Q: What does HSE06 give for a (100)-oriented surface of Cu1 O1 Y3 in Cmcm, No. 63 (3.6-Å-thick slab)?
A: The calculated band gap is 0.00 eV.

Q: What does SevenNet-l3i5 (machine-learned potential) give for Br5 Cs2 F1 Re1 in I4mm, No. 107 (remark: not the ground state)?
A: The formation energy is -1.35 eV per atom.

Task: estimate the PBEsol result for rock salt scandium phosphide.
Answer: density of states within about 0.4 eV of the Fermi level 0.142 states/eV per atom

Q: What does vdW-DF-cx give for the (001) surface of AuCuIn in I4/mmm (20.4 Å film)?
A: The work function is 4.22 eV.

Task: estimate the r2SCAN+rVV10 result for a sheet of SiSbTe3 in R-3 (2 layers).
Answer: ionization potential 4.94 eV

Task: estimate the r²SCAN result for a Bi substitutional on Cu in delafossite ScCuO$_2$ in R$\bar{3}$m, No. 166 (on 1 of 7 sublattice sites) (remark: doubtful: differences from other cells or methods may come from unequal k-meshes, smearings or other settings).
Answer: largest spin moment on one atom 0.217 μB

Q: What does PET-OMat-S (machine-learned potential) give for C7 Ta5 Ti2 in R$\bar{3}$m, No. 166?
A: The bulk modulus is 297 GPa.

Task: estimate the LDA result for a neutral La vacancy defect (site 1 of 2) in La2 Na1 O6 Ta1 in R3, No. 146 (30-atom supercell) (remark: doubtful: the cell, or its vacuum, may be too small for this result).
Answer: calculated widest gap near the Fermi level 3.126 eV and calculated gap between filled and empty levels 0.500 eV

Task: estimate the r2SCAN+D3(BJ) result for an Al substitutional on In in beta-indium monoselenide (on 1 of 16 sublattice sites).
Answer: lattice constant a 4.002 Å, lattice constant c 17.02 Å, mean distance from the doped site to its 4 nearest neighbours 2.508 Å and change in volume per atom -1.063 %

Q: What does PBEsol give for a neutral Cr vacancy defect (site 1 of 2) in Cr2 O8 Sr1 Y1 in I$\bar{4}$m2, No. 119 (36-atom host supercell, chemical potentials taken from the elemental phases)?
A: The formation energy is 11.96 eV.

Q: What does PBEsol give for Cr2 Mn1 O8 Ti1 in Cm, No. 8?
A: The shear modulus (Hill average) is 73.67 GPa, the Young's modulus (Hill average) is 196.6 GPa, the highest zone-centre vibration of the computed cell is 814.0 cm⁻¹, the largest spin moment on one atom is 2.477 μB, the energy of mixing from Cr3MnO8 and Ti3MnO8 in the Cm structure is -0.893 meV/atom and the Poisson's ratio (Hill average) is 0.334.

Q: What does AM05 give for a neutral C-on-N antisite in Ti4C3N in Pm-3m (32-atom cell)?
A: The density of states within about 0.4 eV of the Fermi level is 0.234 states/eV per atom.

Task: estimate the OFR2 result for V2Ir3Zn in P4/mmm.
Answer: density of states within about 0.2 eV of the Fermi level 0.888 states/eV per atom

Q: What does HSE03 give for a (100)-oriented surface of Co1 Ru3 Sc4 in I4/mmm, No. 139 (4.4-Å-thick slab)?
A: The density of states within about 0.2 eV of the Fermi level is 0.522 states/eV per atom, the spin polarisation near the Fermi level is -15.77 % and the largest spin moment on one atom is 1.907 μB.

Q: What does GW (G0W0 from r2SCAN) give for the (100) surface of SrS3 in P-421m (13.3 Å film)?
A: The calculated band gap is 3.35 eV.

Q: What does r²SCAN give for a Ni substitutional on Rh (site 1 of 2) in Co7 Rh3 in P$\bar{6}$m2, No. 187 (16.7% Ni substitution)?
A: The density of states within about 0.4 eV of the Fermi level is 0.785 states/eV per atom, the spin polarisation near the Fermi level is -57.87 %, the net spin moment of the cell is 30.21 μB and the largest spin moment on one atom is 2.078 μB.

Q: What does TM give for a 2D form of S6 Ta1 Zr2 in C2/m, No. 12 (1L nanosheet) (remark: doubtful: it includes the strain energy of another functional's geometry)?
A: The formation energy is -1.41 eV per atom.

Task: estimate the LDA result for Pd1 Sb1 Ti6 in Pm$\bar{3}$, No. 200.
Answer: density of states within about 0.4 eV of the Fermi level 1.092 states/eV per atom

Q: What does HSE06 give for Ge4 Hf1 Mn4 Rh4 Zr3 in P$\bar{4}$3m, No. 215?
A: The formation energy is -0.33 eV per atom.

Task: estimate the r²SCAN result for the (110) surface of Sc2NiGa in P4/mmm (9.1 Å film).
Answer: surface energy 1.39 J/m²

Q: What does r²SCAN give for a neutral Sb interstitial in In3 La10 Sb3 in P$\bar{6}$2m, No. 189 (32-atom host supercell, chemical potentials taken from the elemental phases)?
A: The formation energy is -2.21 eV.

Q: What does HISS give for a 2D form of S1 Te1 W1 (remark: doubtful)?
A: The ionization potential is 6.32 eV.

Q: What does PBEsol give for Au2Cu in Pnma?
A: The lattice constant a is 5.541 Å, the lattice constant b is 3.987 Å, the lattice constant c is 8.268 Å, the density is 16.64 g/cm³, the mean distance to the nearest neighbour is 2.680 Å and the shortest distance between two atoms is 2.675 Å.

Q: What does TM give for a neutral Rh vacancy defect in Ni2 Rh1 Ta1 in Amm2, No. 38 (32-atom supercell)?
A: The density of states within about 0.4 eV of the Fermi level is 0.511 states/eV per atom.